DFT results

* amorphous Al2O3 with 7.2 OH per nm², MoO2Cl2 adsorbed on a full inhibitor layer of butyltrihydroxysilane (bound by Si(nBu)(OH)3 + OH* → SiC4H11O3* + H2O; 3.6 per nm²), 1.11 nm² cell, gas at 10 Pa: transition-state theory on HSE06-D3(BJ)//r2SCAN+rVV10 (remark: not checked against measurements; one patch of a glass that a learned potential made; the slab has a lower form; with estimated vibrations) log10 of the equilibrium fractional coverage by the intact molecule, ignoring reactions (400 °C) -7.5
* a-Ta2O5 with a surface OH coverage of 4.7 per nm², MoOCl4 adsorbed, 1.27 nm² cell: optB88-vdW//r2SCAN+rVV10 (remark: not checked against measurements; includes a surface proton's move; one patch of a glass that a learned potential made; the slab has a lower form) molecular adsorption energy (negative if bound) -1.65 eV
* an isolated pair of neutral Li and Ga atoms, lowest electronic state found, spin-unrestricted: scalar-relativistic r2SCAN net number of unpaired spins (0.3 Å apart) 2, net number of unpaired spins (0.35 Å apart) 2, net number of unpaired spins (0.4 Å apart) 2, net number of unpaired spins (0.45 Å apart) 2, net number of unpaired spins (0.5 Å apart) 2, net number of unpaired spins (0.6 Å apart) 2
* an N dangling bond (backed by two Ga and one Al) near the interface of Si3N4 on the polar faces of Al0.25Ga0.75N, 1.0 Å into the Al0.25Ga0.75N from interface 2, the N face, (000-1), of Al0.25Ga0.75N against Si3N4, total charge 0, reaction: N• + H2 → N-H + H: DFT-r2SCAN (remark: one path at one site in one model; the bonds that change differ from those named; the released atom ends up bonded, not free; an end point may not be fully relaxed; not checked against measurements) reaction energy from separated reactants to separated products 0.57 eV